TlInAsBr [Fmmm], -1% biaxial strain in the (100) plane | DFT (PBEsol) | density of states at the Fermi level: 0.255 states/eV per atom | energy relative to the unstrained cell: 0.969 meV/atom | mean in-plane stress, positive in tension: -0.379 GPa
VB [Fm-3m] | r2SCAN meta-GGA | density of states at the Fermi level: 0.228 states/eV per atom | mean Fermi velocity: 4.267 10⁵ m/s
Si2CGe [R3m], +3% uniaxial strain along [0001], other dimensions held | DFT-LDA | density of states at the Fermi level: 0.217 states/eV per atom | mean Fermi velocity: 8.328 10⁵ m/s | energy relative to the unstrained cell: 11.31 meV/atom | uniaxial stress, positive in tension: 8.323 GPa
Au4PbSnP4 [Amm2], at 2 GPa | vdW-DF-cx | density of states at the Fermi level: 0.345 states/eV per atom